{"compound": "Ta grown pseudomorphically on Al(111)", "system": "1 monolayer", "method": "r2SCAN+rVV10", "workfunction [eV]": 5.81, "minimum first-layer–substrate Al distance [Å]": 2.80, "size of the outermost atomic layer's Hirshfeld spin moment, per atom [μ_B]": 0.00, "d-band center of the top layer relative to the Fermi level [eV]": 0.96}
{"compound": "diamond cubic Si", "space_group": "Fd-3m, No. 227", "system": "point defect Mg_{Si}, charge 0, spin 1, about C3v symmetry, nucleus: Mg with 4 Si at 2.49 to 2.61 Å, part of the defect, 2.58 Å from the atom with the most spin", "method": "PBEsol on HSE06 geometries", "remark": "the isotropic part lacks core polarization", "A_iso(²⁵Mg) [MHz]": -0.15, "b(²⁵Mg) = (A∥ − a)/2 [MHz]": 1.10}
{"compound": "clean CoSi2(111) with the surface stacking sequence Si/Co/Si", "system": "surface Co atom (bonded to 7 Si, and to Zn of the adsorbate; 0.6 Å below the adsorbate-free surface's top heavy atom; one of 2 alike) beside reacted ZnEt2 (split into C2H5Zn (on Co and Si) and C2H5 (on Si)), coverage 0.91 per nm²", "method": "r2SCAN ΔSCF on r2SCAN+rVV10 geometries", "remark": "its lab check passed, but had no case like this; its calibration, in a metal, may not carry over; other products may be lower", "E_B(Co 2p3/2) (E_F = 0, calibrated to one experimental line) [eV]": 778.26}
{"compound": "amorphous InGaZnO4 generated with a cooling rate of 270 K/ps", "system": "O atom (bonded to 2 Ga and 1 Zn at 1.83 to 1.97 Å), defect-free, quenched sample 4", "method": "LAK on r2SCAN geometries", "remark": "such values missed their lab check; a learned potential made the glass", "¹⁷O NMR quadrupolar coupling parameter C_Q [MHz]": 5.60}
{"compound": "the gas-phase dissociation TeMe(SH) → Te(SH) + CH3", "method": "B2GP-PLYP-D3(BJ)//ωB97X-D3(BJ)", "remark": "not checked against measurements", "BDE(0 K) [eV]": 2.12}
{"compound": "hydroxylated (0001) surface of α-Al2O3 with a bridging OH density of 15.3 nm⁻²", "system": "I atom (bonded to Hf; accepting 2 H bonds from O; one of 4 alike) of intact adsorbed HfI4, coverage 0.73 per nm²", "method": "r2SCAN ΔSCF on r2SCAN+rVV10 geometries", "remark": "not checked against measurements", "I 3d5/2 core-electron binding energy shift (ΔCEBE) relative to I bound to Hf in an isolated HfI4 molecule [eV]": -3.45, "I 3d5/2 initial-state shift vs. Hf-bound I in HfI4(g) [eV]": -2.61, "core-hole screening part of the I 3d5/2 CLS relative to I bonded to Hf in an isolated HfI4 molecule [eV]": -0.84}
{"compound": "monoclinic HfO2", "space_group": "P21/c", "system": "interstitial Ti, net spin 1 μB at charge +1 and 0 μB at charge 0", "method": "DD-r2SCAN", "remark": "the spin is unsure", "trap level E_t − E_v (+/0) [eV]": 5.58, "trap depth E_c − E_t (+/0) [eV]": 1.00}
{"compound": "(21-30)-oriented 180° domain wall in InN with the wurtzite structure", "system": "an IDB* with a kink every 2½ cells, whose step moves those kinks", "method": "HSE06 on r2SCAN+rVV10 geometries", "remark": "not checked against measurements", "domain wall energy density [mJ/m²]": 228.9, "energy barrier for domain-wall motion by one step, per unit area [mJ/m²]": 138.2}
{"compound": "gaseous SiH3(iPr-amd)", "system": "name: (N,N'-diisopropylacetamidinato)silane", "method": "r2SCAN-D4//ωB97X-D3(BJ)", "remark": "not checked against measurements; the ion is at best metastable", "anion vertical detachment energy [eV]": 0.74}
{"compound": "a-In-Zn-O (cation ratio In:Zn = 1:5)", "system": "O atom (bonded to 1 In and 3 Zn at 1.96 to 2.23 Å) (the higher in coupling of 2 such), defect-free, quenched sample 2", "method": "r2SCAN", "remark": "such values missed their lab check; a learned potential made the glass", "¹⁷O NMR quadrupolar coupling parameter C_Q [MHz]": -2.96, "asymmetry parameter η of the electric field gradient tensor": 0.80}
{"compound": "Co", "space_group": "P63/mmc", "system": "free-standing 0.49 nm thick (11-20) film, 4 atomic layers", "method": "r2SCAN on rescaled PBEsol geometries", "remark": "this method missed its lab check on elements' work functions", "WF [eV]": 4.61}
{"compound": "LaRuGe3", "space_group": "I4mm", "system": "r2SCAN structure", "method": "r2SCAN+SOC", "mean Fermi velocity v_F [×10⁵ m/s]": 5.86}
{"compound": "interstitial N at the Σ5 (310)[001] symmetric tilt grain boundary in CsCl-type NiAl", "system": "most stable interstitial site, one solute atom per 0.78 nm²", "method": "r2SCAN", "remark": "not checked against measurements", "segregation energy, E_seg, with the solute at an interstitial site in bulk NiAl as reference (negative for attraction) [eV]": -1.37}
{"compound": "charge-compensated Gd/Ga co-doped polar orthorhombic ZrO2 (Pca2_1) with Gd on 6.25% and Ga on 6.25% of cation sites and vacancies on 3.12% of O sites", "system": "stress-free, one quasi-random Zr28Gd2Ga2O62 cell, single domain, axis 1 the long one and 3 along the polarization as counted from fluorite", "method": "r2SCAN+rVV10", "clamped-ion elastic stiffness C33 [GPa]": 418}
{"compound": "fluorinated β-Ga2O3(010) with 11.6 F/nm²", "system": "ligand transfer F* + Al(CH3)3 → CH3* + AlF(CH3)2, which hands CH3 to a top Ga atom (originally bonded to 3 F and 2 O; already with 2 CH3 in place of as many F; already 2.8 Å from its original site), 1.37 nm² cell", "method": "HSE06-D3(BJ)//r2SCAN+rVV10", "remark": "not checked against measurements; a surface atom is also pulled from its site; other bonds change too; the surface is metastable, as it has a lower form", "ΔE_rxn (separated reactants → separated products) [eV]": -0.18, "E_des of the gaseous product [eV]": 1.15}
{"compound": "HfZrO4", "space_group": "Pc, No. 7", "system": "C_{O}-H_{i} complex, polar orthorhombic phase, Hf and Zr in alternate (001) planes, charge +1, at a 3-fold site of O, C1 symmetry, local vibrational mode: the 4th highest of 4, a bend or wag of H across its bond to C", "method": "r2SCAN", "remark": "its lab check passed, but had no case like this; the structure may be metastable in r2SCAN; may lie within the host's longitudinal optical band", "harmonic wavenumber ν̃ [cm^-1]": 798}